{"compound": "InAlP2 (P-4m2) with Si on 12.5% of the Al sites (1.4×10²¹ cm⁻³)", "system": "ordered alloy, periodic array of neutral dopants, at the undoped r2SCAN lattice, no spin-orbit coupling", "method": "LAK on r2SCAN geometries", "remark": "not checked against measurements", "calculated band gap of the undoped host [eV]": 2.322}
{"compound": "MgZnO2 (Pmc21) with Nb on 6.25% of the Zn sites (1.3×10²¹ cm⁻³)", "system": "ordered alloy, periodic array of neutral dopants, at the undoped r2SCAN lattice, no spin-orbit coupling", "method": "HSE06 on r2SCAN geometries", "remark": "not checked against measurements", "calculated band gap of the undoped host [eV]": 3.844}
{"compound": "cubic SrTiO3 (Pm-3m) with W on 3.7% of the Ti sites (6.2×10²⁰ cm⁻³)", "system": "periodic array of neutral dopants, at the undoped r2SCAN lattice, no spin-orbit coupling", "method": "LAK on r2SCAN geometries", "remark": "not checked against measurements", "calculated band gap of the undoped host [eV]": 2.488}
{"compound": "GaN (P63mc) with F on 6.25% of the N sites (2.7×10²¹ cm⁻³)", "system": "periodic array of neutral dopants, at the undoped r2SCAN lattice, site symmetry m, no spin-orbit coupling", "method": "DFT-r2SCAN", "remark": "not checked against measurements", "calculated band gap of the undoped host [eV]": 2.327}
{"compound": "Se-site-doped ZnSe (F-43m) with 3.4×10²⁰ Br atoms per cm³ (1.56% of that sublattice)", "system": "neutral dopants arranged periodically, fixed undoped r2SCAN cell, without spin-orbit interaction", "method": "DFT-r2SCAN", "remark": "not checked against measurements", "calculated band gap of the undoped host [eV]": 1.850}
{"compound": "Si3Ge (P-4m2) with N on 0.521% of the Si sites (1.9×10²⁰ cm⁻³)", "system": "ordered alloy, periodic array of neutral dopants, site beside 4 Si, at the undoped r2SCAN lattice, site symmetry m, no spin-orbit coupling", "method": "LAK on r2SCAN geometries", "remark": "not checked against measurements", "calculated band gap of the undoped host [eV]": 0.929}
{"compound": "SiGe (space group F-43m) doped with S to 1.5×10²¹ cm⁻³ (6.25% substitution of Ge)", "system": "ordered alloy phase, periodic dopants in the neutral charge state, undoped r2SCAN lattice vectors, spin-orbit effects omitted", "method": "HSE06 on r2SCAN geometries", "remark": "not checked against measurements", "calculated band gap of the undoped host [eV]": 1.091}
{"compound": "beryllium-doped GaAlAs2 (P-4m2) containing 6.8×10²⁰ cm⁻³ of substitutional Be_Al (6.25% of that sublattice)", "system": "ordered alloy phase, periodic dopants in the neutral charge state, undoped r2SCAN lattice vectors, spin-orbit effects omitted", "method": "LAK on r2SCAN geometries", "remark": "not checked against measurements", "calculated band gap of the undoped host [eV]": 1.811}
{"compound": "B-site-doped BAs (F-43m) with 5.7×10²⁰ Mg atoms per cm³ (1.56% of that sublattice)", "system": "neutral dopants arranged periodically, fixed undoped r2SCAN cell, without spin-orbit interaction", "method": "TASK on r2SCAN geometries", "remark": "not checked against measurements", "calculated band gap of the undoped host [eV]": 1.574}
{"compound": "BP (F-43m) with Cd on 1.56% of the B sites (6.7×10²⁰ cm⁻³)", "system": "periodic array of neutral dopants, at the undoped r2SCAN lattice, no spin-orbit coupling", "method": "DFT-r2SCAN", "remark": "not checked against measurements", "calculated band gap of the undoped host [eV]": 1.411}